{"formula": "rutile-type SiO2(1 0 0)", "case": "thickness t = 6.3 Å", "xc": "DFT (LDA)", "remark": "doubtful: it includes the strain energy of another functional's geometry", "surface formation energy [J m-2]": 1.65, "experiment": "SiO2 (phase not stated): mean surface energy = 0.307 J/m² (silica)"}
{"formula": "Ni3Sn2Sb2", "sg": "C2/m", "case": "(001) surface, 15.4 Å film", "xc": "DFT-PBE", "calculated VBM–CBM gap [eV]": 0.00}
{"formula": "Ga5InAs6", "sg": "P3m1, trigonal", "case": "Li_i^0, 36-atom host supercell", "xc": "DFT-r2SCAN", "largest host-atom relaxation distance [Å]": 0.081}
{"formula": "Ta2W(1 0 0)", "sg": "Fmmm, orthorhombic", "case": "thickness t = 9.7 Å", "xc": "DFT-PBEsol", "calculated VBM–CBM gap [eV]": 0.00}
{"formula": "TiPt3", "sg": "Cmmm", "case": "Zr substituting for Ti, under -0.5% of biaxial strain in the (110) plane, 25% Zr", "xc": "DFT-PBEsol", "electronic density of states near the Fermi level (within about 0.4 eV) [states/eV per atom]": 0.469}
{"formula": "SrCaTiRuO6", "sg": "Pmmm, orthorhombic", "xc": "DFT-PBEsol", "magnetization M [Bohr magnetons per atom]": 0.01}
{"formula": "MoCrC2", "sg": "P63/mmc", "case": "V substituting for Mo, 1 in 8", "xc": "DFT (LDA)", "electronic density of states near the Fermi level (within about 0.4 eV) [states/eV per atom]": 0.411}
{"formula": "YCo4B", "sg": "P6/mmm, hexagonal", "xc": "TPSS", "magnetization M [Bohr magnetons per atom]": 0.61, "experiment": "saturation moment per atom = 0.442 μB (CeCo4B type, 4.2 K)"}